Computed values

- a 4-layer stack of MoSe2 in AbA CaC AbA BcB stacking, sites lettered from the bottom, anions in capitals: rev-vdW-DF2 with spin-orbit coupling (remark: not checked against measurements) share of the CBM partial charge density in layer 1 from the bottom 16 %, share of the CBM partial charge density in layer 2 from the bottom 46 %, share of the CBM partial charge density in layer 3 from the bottom 30 %, share of the CBM partial charge density in layer 4 from the bottom 8 %
- 4-layer WS2 with AbA CaC AbA BcB stacking, site letters run upward through the stack, cations lowercase and anions uppercase: r²SCAN+rVV10 (remark: not checked against measurements) share of the CBM partial charge density in layer 1 from the bottom 16 %, share of the CBM partial charge density in layer 2 from the bottom 47 %, share of the CBM partial charge density in layer 3 from the bottom 30 %, share of the CBM partial charge density in layer 4 from the bottom 8 %
- a 4-layer stack of MoS2 in AbA CaC BcB CbC stacking, sites lettered from the bottom, anions in capitals: HSE06 on r²SCAN+rVV10 geometries (remark: not checked against measurements) share of the CBM partial charge density in layer 1 from the bottom 0.00 %, share of the CBM partial charge density in layer 2 from the bottom 0.00 %, share of the CBM partial charge density in layer 3 from the bottom 100 %, share of the CBM partial charge density in layer 4 from the bottom 0.00 %
- 4-layer stack of BN in Ab Ba Ac Ca stacking, site letters run upward through the stack, cations lowercase and anions uppercase: HSE06 on r²SCAN+rVV10 geometries (remark: not checked against measurements) share of the CBM partial charge density in layer 1 from the bottom 6 %, share of the CBM partial charge density in layer 2 from the bottom 25 %, share of the CBM partial charge density in layer 3 from the bottom 43 %, share of the CBM partial charge density in layer 4 from the bottom 26 %
- a 4-layer stack of InSe in AbbA CaaC BccB CbbC stacking, sites lettered from the bottom, anions in capitals: r²SCAN+rVV10 (remark: not checked against measurements) share of the CBM partial charge density in layer 1 from the bottom 21 %, share of the CBM partial charge density in layer 2 from the bottom 31 %, share of the CBM partial charge density in layer 3 from the bottom 29 %, share of the CBM partial charge density in layer 4 from the bottom 19 %
- 4-layer WSe2 with AbA BcB CaC BcB stacking, site letters run upward through the stack, cations lowercase and anions uppercase: rev-vdW-DF2 with spin-orbit coupling (remark: not checked against measurements) share of the CBM partial charge density in layer 1 from the bottom 28 %, share of the CBM partial charge density in layer 2 from the bottom 38 %, share of the CBM partial charge density in layer 3 from the bottom 23 %, share of the CBM partial charge density in layer 4 from the bottom 11 %